r2SCAN+rVV10 gives one H2O molecule in a-SiO_x with x = 1.5 (simulation cell: Si<sub>44</sub>O<sub>66</sub>) (most favorable site in one cell, center to nearest glass atom 2.61 Å before insertion, shortest contact after insertion 1.98 Å for H–O, no thermal motion) (remark: the glass is a bond-switching model) a Bader charge q<sub>mol</sub> of the molecule of 0.00 e, a longest intramolecular bond length of 0.972 Å, a maximum displacement d<sub>max</sub> of any glass atom of 0.16 Å and a strain energy of the glass network of 0.09 eV.